DFT results

[HSE06@PBE] BaCa2S3 (space group P-3m1), (11-20) surface, 4.1 Å film: ionization potential (IP) = 5.3 eV
[GGA-PBE] indium aluminum phosphide In3Al2P5 (space group R3m), (11-20) face, 4.1 Å thick: ionization potential (IP) = 5.7 eV
[HSE06@PBE] AlN (space group F-43m), (110) surface, 20.1 Å film: ionization potential (IP) = 6.6 eV [expt.: AlN (P63mc): ionisation energy = 9.5 eV (air-exposed epitaxial film, unchanged after sputter and anneal, synchrotron ARUPS)]
[GGA-PBEsol] (110)-oriented zinc-blende indium phosphide surface (space group F-43m), 16.6 Å thick: ionization potential (IP) = 5.2 eV [expt.: ionisation energy = 5.68 eV (single crystal, (110) face, photoelectric threshold)]